First-principles data

r2SCAN+rVV10 gives the (0001) surface of WO2F2 in R3c a surface energy γ of 0.58 J m-2.